First-principles data

* α-cristobalite SiO2(101) with 2.4 OSiMe3 and 2.4 OH per nm², C atom (in a molecule with no bond to the surface; bonded to 2 H, N and C) of intact adsorbed (3-aminopropyl)triethoxysilane, coverage 0.61 per nm²: r²SCAN ΔSCF on r²SCAN+rVV10 geometries (remark: its lab check passed, but had no case like this; one of several forms of this termination) C 1s binding energy (referenced to the vacuum level of the adsorbate-free surface, calibrated to one measured line) 290.44 eV
* clean α-Al2O3(1-102), C atom (bonded to 3 H and C; one of 2 alike) of intact adsorbed acetylacetone (enol), adsorbed at an areal density of 0.82/nm²: r²SCAN ΔSCF on r²SCAN+rVV10 geometries (remark: at best metastable, as a reacted form is lower) C 1s binding energy (referenced to the vacuum level of the adsorbate-free surface, calibrated to one measured line) 291.36 eV
* hydroxyl-covered monoclinic ZrO2(001) with a bridging OH density of 7.5 × 10¹⁴ cm⁻², C atom (in C12H29N3Ta; bonded to 3 H and C; one of 7 alike) of the adsorbed product of the step O-H* + Ta(NtBu)(NEt2)3 → O-Ta(NtBu)(NEt2)2* + HNEt2, adsorbed at an areal density of 0.93/nm²: HSE06 ΔSCF on r²SCAN+rVV10 geometries (remark: its lab check passed, but had no case like this; the product may have lower forms) C 1s binding energy (referenced to the vacuum level of the adsorbate-free surface, calibrated to one measured line) 289.43 eV
* bare RuAl (110) substrate, C atom (bonded to H and 2 C, and to Ru and Al of the surface) of intact adsorbed CoCp2, adsorbed at an areal density of 1.00/nm²: RPBE ΔSCF on r²SCAN+rVV10 geometries (remark: its lab check passed, but had no case like this; partly dissociated, with a bond stretched by over 18%; may be in another magnetic state; at best metastable, as a reacted form is lower) C 1s core-level binding energy relative to E_F (calibrated against one experimental peak) 284.11 eV